First-principles data

* orthorhombic SnGaTlSe3 in Cmcm, No. 63: r2SCAN+rVV10 Sn 5s PDOS per atom integrated over occupied states 1.9, mean energy of the filled tin 5s states measured from the Fermi level -6.03 eV, Sn 5p PDOS per atom integrated over occupied states 1.7, Se 4p PDOS per atom integrated over occupied states 4.5, mean energy of the filled selenium 4p states measured from the Fermi level -3.52 eV
* orthorhombic Nb8EuO14 in Pbam, No. 55: r²SCAN NN Nb–O separation 1.94 Å, NN Eu–O separation 2.66 Å
* Ta3PdN in Cmcm: r²SCAN imaginary part of the interband dielectric function at 3 eV 15, imaginary part of the interband dielectric function at 5 eV 10
* monoclinic W2PrCsO8 in C2/c, No. 15: r²SCAN volume 14.6 Å³/atom
* hexagonal GaNi7 in P-6m2, No. 187: r²SCAN resistivity–mean free path product along the worst axis 9.93 ×10⁻¹⁶ Ω m², spin polarization of the current 45 %
* monoclinic Rb3NpO4(OH)2·H2O in P2_1/c, No. 14: r²SCAN calculated spin-orbit-corrected direct band-gap energy 1.46 eV
* NbAgAu in P4/nmm: r²SCAN Nb-site Vzz -1.83 ×10²¹ V/m², quadrupole asymmetry parameter for niobium 0.00, magnitude of CQ(Nb) 14.1 MHz, highest zero-field quadrupole resonance frequency of the Nb nuclei 2.36 MHz, Ag-site Vzz 0.99 ×10²¹ V/m², quadrupole asymmetry parameter for silver 0.00
* orthorhombic ZnPdRhCa2 in Imm2, No. 44: r²SCAN imaginary part of the interband dielectric function at 3 eV 10, imaginary part of the interband dielectric function at 5 eV 4.0
* orthorhombic AuPt2Sr3 in Cmmm, No. 65: r²SCAN imaginary part of the interband dielectric function at 0.5 eV 9.2, imaginary part of the interband dielectric function at 0.75 eV 5.8, imaginary part of the interband dielectric function at 1 eV 6.7, imaginary part of the interband dielectric function at 1.25 eV 9.7, imaginary part of the interband dielectric function at 1.5 eV 15, imaginary part of the interband dielectric function at 2 eV 18
* monoclinic Sn3Pd2Ca3 in C2/m, No. 12: r²SCAN unscreened Drude plasma frequency ħω_p 3.99 eV, unscreened plasma energy (minimum over polarisation directions) 3.49 eV, lowest plasmon energy 11.80 eV, plasmonic quality factor −ε1/ε2 at 633 nm 0.52, solar absorptivity of the opaque material 40 %, daylight transmittance of a 10 nm film 38 %
* monoclinic Mg3Cs2H8 in C2/m, No. 12: r²SCAN NN Mg–H separation 1.92 Å, NN Cs–H separation 2.81 Å
* LiTl2Pu3O12 in C2/m: r2SCAN+U NN Pu–O separation 1.78 Å, NN Li–O separation 2.05 Å, NN Tl–O separation 2.85 Å